TaNbWAl<sub>9</sub> intermetallic in Fmm2, #42, neutral tungsten-on-aluminum antisite defect (W<sub>Al</sub>) (next to 8 Al, 2 Nb and 2 Ta), 36-atom cell, from the pure elements / rev-vdW-DF2 (remark: doubtful: it includes the strain energy of another functional's geometry) / ΔE<sub>f</sub>: 1.82 eV
ScTiAl<sub>6</sub> intermetallic in P4/mmm, #123, neutral aluminum-on-scandium antisite defect (Al<sub>Sc</sub>), 32-atom cell / DFT (PBEsol) / electronic density of states near the Fermi level (within about 0.4 eV): 0.439 states/eV per atom
Hf3Zr2C2N3 in I4mm, neutral N vacancy (site 3 of 3), 50-atom cell / HISS / electronic density of states near the Fermi level (within about 0.4 eV): 0.210 states/eV per atom
Ba<sub>2</sub>PtGa intermetallic in R3m, #160 / DFT (r2SCAN) / electronic density of states near the Fermi level (within about 0.2 eV): 1.031 states/eV per atom